Computed values

1. CdMn3Cl8 (space group R-3m): r2SCAN+U+rVV10 effective mass of electrons 0.66 m0
2. monoclinic silver chromium hafnium sulfide (AgCrHfS₄) (space group P2): r2SCAN effective mass of electrons 1.20 m0
3. monoclinic AgSe₂Cl (space group P2₁/c): r2SCAN+rVV10 effective mass of electrons 0.97 m0
4. trigonal sodium barium terbium bromide (NaBaTbBr₆) (space group P3̄1c): r2SCAN+rVV10 effective mass of electrons 2.80 m0
5. monoclinic iron tantalum oxide (Fe₄Ta₂O₉) (space group Cc): r2SCAN+U effective mass of electrons 4.40 m0
6. orthorhombic cesium neptunium vanadium oxide (CsNpVO₆) (space group Imma): r2SCAN effective mass of electrons 0.85 m0
7. K2SrCl4 (space group Pbam): r2SCAN+rVV10 effective mass of electrons 0.48 m0
8. rhombohedral silver tantalum tungsten oxide (AgTaWO₆) (space group R3): r2SCAN effective mass of electrons 0.90 m0
9. monoclinic Tl₂BrF₃ (space group C2/m): r2SCAN+rVV10 effective mass of electrons 0.65 m0
10. Er2CdS4 (space group Fd-3m): r2SCAN effective mass of electrons 0.27 m0
11. tetragonal lithium iron iodide (LiFeI₄) (space group P4̄2c): r2SCAN+U+rVV10 effective mass of electrons 11.00 m0
12. trigonal SrRhTeO₆ (space group P3̄1c): r2SCAN effective mass of electrons 6.10 m0